Simulation summary

crystal, symmetry, functional, remark, highest optical phonon frequency at Γ [1/cm]
tetragonal Cd2AsI, "I-42d, No. 122", HISS, without LO-TO splitting, 254